At the r²SCAN+rVV10 level, an unsupported (001) nanosheet comprising 6 cationic layers of orthorhombic Pca21-Hf$_{0.5}$Zr$_{0.5}$O$_{2}$ (polar axis ∥ c, Hf–Zr alternating planes, 1×2 cell, 2(OH⁻ on +P face + H⁺ on −P face), 1 Ca on Hf and 1 V_O per 53 Å² cell, dopants at the −P surface, in its outermost cation layer) (remark: not checked against measurements) shows an ECN_av(Ca) of 4.8, an average Ca bond length of 2.352 Å, a mean QTAIM charge of Ca of 1.62 e, a minimum Ca–oxygen vacancy separation of 1.72 Å and an average bond vector change in regions remote from the dopants of 0.01 Å.